CCSD(T)//ωB97X-D3(BJ) gives the gas-phase dissociative electron attachment e⁻ + SePhCl → SePh + Cl⁻ (remark: not checked against measurements) an E_th (thermochemical, 0 K) of -1.05 eV.
B2GP-PLYP-D3(BJ)//ωB97X-D3(BJ) predicts that the gas-phase dissociative ionization e⁻ + BMe3(NHMe2) → BMe2(NHMe2) + CH3⁺ + 2 e⁻ (remark: not checked against measurements) has an E_th (thermochemical, 0 K) of 13.78 eV.
B2GP-PLYP-D3(BJ)//ωB97X-D3(BJ) gives the gas-phase dissociative ionization e⁻ + Te(NHMe)(NEtMe) → Te(NHMe) + NEtMe⁺ (rearranged) + 2 e⁻ (remark: not checked against measurements) an E_th (thermochemical, 0 K) of 6.96 eV.
PBE0-D3(BJ)//ωB97X-D3(BJ) predicts that the gas-phase dissociative ionization e⁻ + Ni(allyl)(hfac) → Ni(hfac) + allyl⁺ + 2 e⁻ (hfac: hexafluoroacetylacetonato) (remark: not checked against measurements) has an E_th (thermochemical, 0 K) of 10.56 eV.
r²SCAN-D4//ωB97X-D3(BJ) gives the gas-phase ion-pair formation e⁻ + Co(vtms)(CO)2(NO) → Co(CO)2(NO)⁻ + SiMe3(vinyl)⁺ + e⁻ (vtms: vinyltrimethylsilane) (remark: not checked against measurements) an E_th (thermochemical, 0 K) of 8.22 eV.
r²SCAN-D4//ωB97X-D3(BJ) gives the gas-phase dissociative ionization e⁻ + P(OH)(OiPr)2 → P(OiPr)2 + OH⁺ + 2 e⁻ (remark: not checked against measurements) an E_th (thermochemical, 0 K) of 17.25 eV.
B2GP-PLYP-D3(BJ)//ωB97X-D3(BJ) gives the gas-phase dissociative electron attachment e⁻ + Hf(OMe)4(NMe3) → Hf(OMe)3(NMe3)⁻ + OCH3 (remark: not checked against measurements) an E_th (thermochemical, 0 K) of 5.33 eV.
B2GP-PLYP-D3(BJ)//ωB97X-D3(BJ) gives the gas-phase dissociative electron attachment e⁻ + Ti(NHMe)(NMe2)3 → Ti(NHMe)(NMe2)2⁻ + NMe2 (remark: not checked against measurements; a ground state's spin is unsure) an E_th (thermochemical, 0 K) of 3.69 eV.
CCSD(T)//ωB97X-D3(BJ) predicts that the gas-phase ion-pair formation e⁻ + SiCl3(StBu) → SiCl2(StBu)⁺ + Cl⁻ + e⁻ (remark: not checked against measurements) has an E_th (thermochemical, 0 K) of 7.92 eV.
ωB97M-V//ωB97X-D3(BJ) gives the gas-phase ion-pair formation e⁻ + SnH3(NMe2) → SnH3⁻ + NMe2⁺ (rearranged) + e⁻ (remark: not checked against measurements) an E_th (thermochemical, 0 K) of 6.41 eV.
r²SCAN-D4//ωB97X-D3(BJ) predicts that the gas-phase dissociative electron attachment e⁻ + TiH(vinyl)3 → TiH(vinyl)2⁻ (rearranged) + C2H3 (remark: not checked against measurements) has an E_th (thermochemical, 0 K) of 2.24 eV.
ωB97M-V//ωB97X-D3(BJ) predicts that electron attachment to an isolated GaCl₂(NiPr₂) molecule with dissociation into neutral GaCl₂ and the NiPr₂⁻ anion (remark: not checked against measurements) has an E_th (thermochemical, 0 K) of 2.40 eV.
CCSD(T)//ωB97X-D3(BJ) gives the gas-phase dissociative ionization e⁻ + GaCl2(NEtMe) → GaCl2⁺ + NEtMe + 2 e⁻ (remark: not checked against measurements) an E_th (thermochemical, 0 K) of 11.44 eV.
ωB97M-V//ωB97X-D3(BJ) gives the gas-phase dissociative electron attachment e⁻ + SeH(NEt2) → Se(NEt2) + H⁻ (remark: not checked against measurements) an E_th (thermochemical, 0 K) of 1.93 eV.
CCSD(T)//ωB97X-D3(BJ) gives the gas-phase dissociative electron attachment e⁻ + Nb(NtBu)F → Nb(NtBu)⁻ + F (remark: not checked against measurements; some of this molecule's thresholds have a large triples correction; spin-contaminated) an E_th (thermochemical, 0 K) of 4.96 eV.
r²SCAN-D4//ωB97X-D3(BJ) gives the gas-phase ion-pair formation e⁻ + SnH3(hmds) → SnH2(hmds)⁺ + H⁻ + e⁻ (hmds: bis(trimethylsilyl)amido) (remark: not checked against measurements) an E_th (thermochemical, 0 K) of 8.85 eV.